Simulation summary

CsMn2V2O7Cl (Pma2) | r²SCAN+U | m_e*: 25.00 m₀
tetragonal CaCu2O4 (I4_1/amd, no. 141) | DFT-r2SCAN | m_e*: 1.30 m₀
tetragonal Rb2OsO2Cl4 (I4/mmm, no. 139) | r²SCAN+rVV10 | m_e*: 9.70 m₀
tetragonal ordered Ba0.8Ca0.2ZrO3 (I-42m, no. 121) | DFT-r2SCAN | m_e*: 0.72 m₀
rhombohedral MgCoFe4O8 (R3m, no. 160) | r²SCAN+U | m_e*: 2.60 m₀
trigonal BiMgRuO6 (P-31c, no. 163) | DFT-r2SCAN | m_e*: 1.70 m₀
tetragonal ordered KIn0.5Al0.5Se2 (I-4, no. 82) | r²SCAN+rVV10 | m_e*: 0.32 m₀
K3La2SmTe6 (C2/m) | r²SCAN+rVV10 | m_e*: 0.55 m₀
tetragonal Cu2AuPS4 (I-42m, no. 121) | DFT-r2SCAN | m_e*: 0.22 m₀
tetragonal Rb2CuBr2Cl4 (I4/mmm, no. 139) | r²SCAN+rVV10 | m_e*: 0.82 m₀
trigonal RbK2DyV2O8 (P-3m1, no. 164) | DFT-r2SCAN | m_e*: 1.70 m₀
Na2Cd2PoO6 (C2/m) | DFT-r2SCAN | m_e*: 0.44 m₀
LaScTe3 (Pnma) | r²SCAN+rVV10 | m_e*: 1.30 m₀
monoclinic Sr2InMoO6 (P2_1/c, no. 14) | r²SCAN+U | m_e*: 3.50 m₀
monoclinic Cs5AmO6 (C2/m, no. 12) | DFT-r2SCAN | m_e*: 13.00 m₀
monoclinic SbXe2F9 (Cc, no. 9) | r²SCAN+rVV10 | m_e*: 2.00 m₀
monoclinic K2ThCl8 (C2/m, no. 12) | r²SCAN+rVV10 | m_e*: 35.00 m₀
monoclinic K3Tm2ScSe6 (C2/m, no. 12) | r²SCAN+rVV10 | m_e*: 0.63 m₀
monoclinic Ag3InGa8Se14 (Cm, no. 8) | r²SCAN+rVV10 | m_e*: 0.58 m₀
triclinic C24H37AuCl4O10 (P-1, no. 2) | r²SCAN+rVV10 | m_e*: 0.95 m₀
tetragonal Rb2SnIBr5 (I4mm, no. 107) | r²SCAN+rVV10 | m_e*: 0.32 m₀
rhombohedral SrPaCl6 (R-3, no. 148) | r²SCAN+rVV10 | m_e*: 10.00 m₀
Ra2Cu(OH)6 (P21/c) | DFT-r2SCAN | m_e*: 13.00 m₀
monoclinic Li3SmTb2S6 (C2/m, no. 12) | DFT-r2SCAN | m_e*: 0.47 m₀
rhombohedral Pb2TbUS6 (R3, no. 146) | r²SCAN+rVV10 | m_e*: 6.20 m₀
monoclinic K3Rh2IrSe6 (C2/m, no. 12) | DFT-r2SCAN | m_e*: 0.40 m₀
rhombohedral Fr2LiPd3F12 (R-3m, no. 166) | DFT-r2SCAN | m_e*: 2.20 m₀
trigonal BeTe (P-3m1, no. 164) | r²SCAN+rVV10 | m_e*: 0.37 m₀
rhombohedral Am2Zr7O16 (R-3, no. 148) | DFT-r2SCAN | m_e*: 1.30 m₀
orthorhombic MgNiFeO(PO4)2 (Pnma, no. 62) | r²SCAN+U | m_e*: 4.20 m₀
argyrodite Li6O(PO4)Br | DFT-r2SCAN | m_e*: 0.56 m₀
tetragonal K5Ti3F14 (P4/mnc, no. 128) | r²SCAN+U | m_e*: 47.00 m₀